First-principles data

| Crystal | Symmetry | System | Functional | Remark | Relaxation volume Ω_rel of an interstitial sulfur atom [Å3] |
|---|---|---|---|---|---|
| ScHf2N3 | No. 164 | point defect S_{i} | r2SCAN | with one N atom pushed out of its site | 23.5 |
| Zr2TaC3 | I4/mmm | interstitial S | r2SCAN | with one C atom pushed out of its site | 22.0 |